Calculated properties

vdW-DF2 predicts that SrGeS3 (Pm-3m) (remark: without LO-TO splitting) has a highest optical phonon frequency at Γ of 199 cm^-1.
MACE-MPA-0 (machine-learned potential) gives Pb5SSe3Te (I4mm) (remark: without LO-TO splitting) a highest optical phonon frequency at Γ of 215 cm^-1.
SevenNet-0 (machine-learned potential) gives Sc2W2BC2 (P1) (remark: without LO-TO splitting) a highest optical phonon frequency at Γ of 619 cm^-1.
MACE-MPA-0 (machine-learned potential) predicts that PrMnTiSn2 (I-4m2) (remark: without LO-TO splitting) has a highest optical phonon frequency at Γ of 225 cm^-1.
r2SCAN gives InBi (Fm-3m) (remark: without LO-TO splitting) a highest optical phonon frequency at Γ of 90 cm^-1.
PBEsol gives Sr4CuAuSb2 (P4/mmm) (remark: without LO-TO splitting) a highest optical phonon frequency at Γ of 147 cm^-1.
MACE-MPA-0 (machine-learned potential) predicts that LiHfRhSn (F-43m) (remark: without LO-TO splitting) has a highest optical phonon frequency at Γ of 413 cm^-1.
PET-OMat-S (machine-learned potential) predicts that MnCrIr2 (P2/m) (remark: without LO-TO splitting) has a highest optical phonon frequency at Γ of 263 cm^-1.
LDA predicts that SrBi2S4 (R-3m) (remark: without LO-TO splitting) has a highest optical phonon frequency at Γ of 274 cm^-1.
r2SCAN+rVV10 predicts that C10H22MnN4O16P4 (P-1) (at p = 7.5 GPa) (remark: without LO-TO splitting) has a highest optical phonon frequency at Γ of 3535 cm^-1.
PET-OMAD-S (machine-learned potential) predicts that La4Al3Cd (C2/m) (remark: without LO-TO splitting) has a highest optical phonon frequency at Γ of 291 cm^-1.
MACE-MPA-0+D3(BJ) (machine-learned potential) gives C13H9NSe (P2_12_12_1) (at p = 4 GPa) (remark: without LO-TO splitting) a highest optical phonon frequency at Γ of 3211 cm^-1.